Calculated properties

## amorphous Ga–Ge–Si–S (15 at.% Ga, 25 at.% Ge, 5 at.% Si and 55 at.% S)
r2SCAN+D3 results
remark: a learned potential made the glass
calculated electronic band gap ignoring tail states: 2.16 eV

## amorphous Ge–As–S (11.5 at.% Ge, 24 at.% As and 64.5 at.% S)
DFT-HSE06 results
remark: a learned potential made the glass
calculated electronic band gap ignoring tail states: 2.92 eV

## amorphous Ge–As–Se–S (11.5 at.% Ge, 24 at.% As, 23.2 at.% Se and 41.3 at.% S)
DFT-HSE06 results
remark: a learned potential made the glass
calculated electronic band gap ignoring tail states: 2.68 eV

## amorphous Ge34As19Sb7S40
DFT-HSE06 results
remark: a learned potential made the glass
calculated electronic band gap ignoring tail states: 1.99 eV

## amorphous Si–As–S (20 at.% Si, 5 at.% As and 75 at.% S)
r2SCAN+D3 results
remark: a learned potential made the glass
calculated electronic band gap ignoring tail states: 2.76 eV

## amorphous arsenic-antimony-selenium (20 at.% As, 20 at.% Sb and 60 at.% Se)
DFT-HSE06 results
remark: a learned potential made the glass
calculated electronic band gap ignoring tail states: 2.00 eV

## amorphous Ge40Ga15S45
DFT-HSE06 results
remark: a learned potential made the glass
calculated electronic band gap ignoring tail states: 2.03 eV

## amorphous Ge–Si–As–S (25 at.% Ge, 10 at.% Si, 24 at.% As and 41 at.% S)
DFT-HSE06 results
remark: a learned potential made the glass
calculated electronic band gap ignoring tail states: 2.25 eV

## amorphous Ge35As24S41
DFT-HSE06 results
remark: a learned potential made the glass
calculated electronic band gap ignoring tail states: 2.06 eV

## amorphous Ge–Se–S (18 at.% Ge, 14.8 at.% Se and 67.2 at.% S)
DFT-HSE06 results
remark: a learned potential made the glass
calculated electronic band gap ignoring tail states: 3.05 eV

## amorphous As–S (15 at.% As and 85 at.% S)
DFT-HSE06 results
remark: a learned potential made the glass
calculated electronic band gap ignoring tail states: 3.13 eV

## amorphous Ga–Te (15 at.% Ga and 85 at.% Te)
r2SCAN+D3 results
remark: a learned potential made the glass
calculated electronic band gap ignoring tail states: 0.86 eV